Simulation summary

formula, symmetry, system, method, result
AgAl3As2Te2, P-4m2, -, r2SCAN+rVV10, nearest-neighbour Al–As distance 2.48 Å; nearest-neighbour Al–Te distance 2.61 Å; nearest-neighbour Ag–Te distance 2.76 Å
Ba4MgSi2N6, Fddd, at 600 K, r2SCAN meta-GGA, "lattice thermal conductivity 1.7 W/m·K; lattice thermal conductivity κ_l in the absence of isotopic disorder 1.7 W/m·K; κ_lat (grain size 100 nm) 1.6 W/m·K; phonon thermal diffusivity 0.78 mm²/s; C_V per unit volume 2.17 MJ/(m³ K); anharmonic linewidth/frequency (heat-capacity-weighted, %) 5.3"